Task: estimate the r2SCAN meta-GGA result for a (112) slab of tetragonal Al6MoZr (space group P4/mmm, #123).
Answer: specific surface energy 1.55 J/m²

Task: estimate the r2SCAN+U result for triclinic Mo16O44Y (space group P1, #1).
Answer: bulk modulus K 35 GPa

Q: What does the Boltzmann equation for a metal (on r2SCAN's electron-phonon coupling, with PBEsol's spin-orbit correction) give for trigonal BaInSn (space group P3m1, #156) (spin-orbit: if heavy)?
A: The intrinsic (phonon-limited) resistivity ρe-ph at T = 300 K (r²SCAN plus SOC correction, if any) is 96.95 micro-ohm cm, the electrical resistivity due to phonon scattering at 300 K along the least resistive direction is 91.50 micro-ohm cm, the maximum-to-minimum directional resistivity ratio is 1.20, the r2SCAN electron mean free path at 300 K, including any spin-orbit correction is 3.2 nm, the electron transport relaxation time τtr at 300 K (Drude model, r2SCAN, incl. any SOC correction) is 5.1 fs and the line resistivity at 8 nm linewidth and 300 K (square cross-section, r2SCAN with any spin-orbit coupling correction) is 125.6 micro-ohm cm.

Task: estimate the GGA-PBEsol result for hexagonal S2Sc3Se (space group P63/mmc, #194).
Answer: shear modulus G 54 GPa and Young's modulus 138 GPa

Task: estimate the r2SCAN meta-GGA result for eta-Hf3N2 (space group R-3m).
Answer: volume 13.9 Å³ per atom

Q: What does r2SCAN+rVV10 give for rhombohedral Bi2S4Sr3Te2 (space group R-3m, #166)?
A: The E_f is -1.50 eV/atom.

Task: estimate the r2SCAN meta-GGA result for Mg2In2Se5 (space group P-3m1).
Answer: net magnetization 0.00 μB per atom

Q: What does r2SCAN meta-GGA give for the (101) surface of La2Pt3Ge (space group Pmm2)?
A: The specific surface energy is 1.12 J/m².